When Mg3CdO4 (Pm-3m) is calculated with PBEsol, the bulk modulus is 153 GPa.
We ran SCAN on rhombohedral LaAlO₃ (R3̄c, no. 167) (using the AlInO₃ cell parameters) and found that its hole mass (harmonic mean over directions) is 0.883 m_e.
When Ni2Cu3 (C2/m) (-1% biaxial strain in the (001) plane) is calculated with PBE, the volume is 11.4 Å³ per atom.
When As₃Sb (Pm, no. 6) (+0.8% axial strain in the [001] direction) is calculated with PBEsol (remark: doubtful), the longest distance from Sb to its first shell of neighbours is 3.063 Å.
We ran LDA on CuSe (P4/nmm) (+2.4% biaxial strain in the (001) plane, other dimensions held) and found that its density of states within about 0.2 eV of the Fermi level is 0.688 states/eV per atom, its energy relative to the unstrained cell is 7.222 meV/atom and its mean in-plane stress, positive in tension is 2.533 GPa.
We ran PBEsol on SbTaO₄ (Cmmm, no. 65) (remark: doubtful) and found that its hole mass (harmonic mean over directions) is 1.458 m_e.
When Bi₂MnNbBa (I4̄m2, no. 119) is calculated with optB88-vdW, the calculated band gap is 0.00 eV.
We ran MACE-MPA-0 (machine-learned potential) on HgVLu (Fmm2, no. 42) and found that its shear modulus (Hill average) is 28.94 GPa, its Young's modulus (Hill average) is 73.74 GPa, its Poisson's ratio (Hill average) is 0.274, its longitudinal speed of sound in a polycrystal is 2.878 km/s, its transverse speed of sound in a polycrystal is 1.606 km/s and its elastic Debye temperature is 192.8 K.
When Al₂GaScP₄ (P4/mmm, no. 123) is calculated with revPBE, the density of states within about 0.2 eV of the Fermi level is 0.278 states/eV per atom.
When GaYCaO₄ (I4mm, no. 107) is calculated with PBEsol, the calculated band gap is 3.71 eV.
We ran r2SCAN on ScAl₂N₃ (P3m1, no. 156) (+4.5% axial strain in the [11̄00] direction) and found that its energy relative to the unstrained cell is 17.28 meV/atom and its uniaxial stress, positive in tension is 10.47 GPa.
When BiRb₆As (P4/mmm, no. 123) is calculated with PBE+D3, the volume is 42.7 Å³ per atom.